compound	symmetry	system	method	result	experiment
In<sub>3</sub>BP<sub>4</sub>	P-43m, #215	-	PET-OMat-S (machine-learned potential)	frequency of the lowest Γ-point optical mode (negative values denote imaginary frequencies) 72.67 cm-1	-
NbWAl6	P4/mmm	at 12 GPa	r2SCAN	frequency of the lowest Γ-point optical mode (negative values denote imaginary frequencies) 140.4 cm-1	-
BN	-	2D form, uniaxially strained by +1.2% along a shortest lattice vector	LDA	frequency of the lowest Γ-point optical mode (negative values denote imaginary frequencies) 821.6 cm-1	-
TiSiC2	R3m	on the lattice of GeSiC2	PET-OMAD-S (machine-learned potential)	frequency of the lowest Γ-point optical mode (negative values denote imaginary frequencies) 287.3 cm-1	-
Pd4SiGe3	Pm	-	PET-OMat-S (machine-learned potential)	frequency of the lowest Γ-point optical mode (negative values denote imaginary frequencies) 83.19 cm-1	-
Cd<sub>2</sub>HgS<sub>3</sub>	I-4m2, #119	-	PET-OMat-S+D3(BJ) (machine-learned potential)	frequency of the lowest Γ-point optical mode (negative values denote imaginary frequencies) 31.46 cm-1	-
TiRh<sub>3</sub>	Pm-3m, #221	-	PBEsol	frequency of the lowest Γ-point optical mode (negative values denote imaginary frequencies) 171.8 cm-1	-
TiSiO<sub>4</sub>	Cmmm, #65	-	SevenNet-l3i5 (machine-learned potential)	frequency of the lowest Γ-point optical mode (negative values denote imaginary frequencies) 143.0 cm-1	-
ordered Ba<sub>0.5</sub>Sr<sub>0.5</sub>TiO<sub>3</sub>	P4mm, #99	keeping the SrPbTi<sub>2</sub>O<sub>6</sub> lattice	PBEsol	frequency of the lowest Γ-point optical mode (negative values denote imaginary frequencies) 86.84 cm-1; average high-frequency dielectric constant 6.270; polarization-averaged long-wavelength refractive index 2.504	Ba0.5Sr0.5TiO3 (alloy, Pm-3m): electronic permittivity = 5.48 (298 K, square of refractive index, film deposited at 50% OMR, refractive index squared), refractive index = 2.37 (film, at 600 nm, 298 K)
GaAl<sub>2</sub>As<sub>3</sub>	I-4m2, #119	uniaxial strain ∥ [001]: +2%	PET-MAD-S 1.6 (machine-learned potential)	frequency of the lowest Γ-point optical mode (negative values denote imaginary frequencies) 85.98 cm-1	-
LaSc2BiO6	R32	-	CHGNet 0.3.0 (machine-learned potential)	frequency of the lowest Γ-point optical mode (negative values denote imaginary frequencies) -165.3 cm-1	-
tetragonal perovskite PbTiO<sub>3</sub>	-	+1.2% (100) biaxial strain	PBEsol	frequency of the lowest Γ-point optical mode (negative values denote imaginary frequencies) 87.11 cm-1; average high-frequency dielectric constant 7.056; polarization-averaged long-wavelength refractive index 2.656	unstrained PbTiO3 (P4mm): electronic permittivity = 6.25; unstrained PbTiO3 (tetragonal, P4mm): refractive index = 2.75 (at 589 nm)
ordered Na<sub>0.5</sub>Li<sub>0.5</sub>Se	P6<sub>3</sub>/mmc, #194	-	LDA	frequency of the lowest Γ-point optical mode (negative values denote imaginary frequencies) 12.44 cm-1	-
cubic SrTiO<sub>3</sub>	-	uniaxial strain ∥ [110]: +2%	PET-MAD-S 1.6 (machine-learned potential)	frequency of the lowest Γ-point optical mode (negative values denote imaginary frequencies) -140.0 cm-1	-
Pt<sub>2</sub>WGa	Fm-3m, #225	-	PBEsol	frequency of the lowest Γ-point optical mode (negative values denote imaginary frequencies) 72.59 cm-1	-
wurtzite CdSe	P6<sub>3</sub>mc, #186	uniaxial strain ∥ [0001]: -1.5%	PBE+D3	frequency of the lowest Γ-point optical mode (negative values denote imaginary frequencies) 27.09 cm-1	-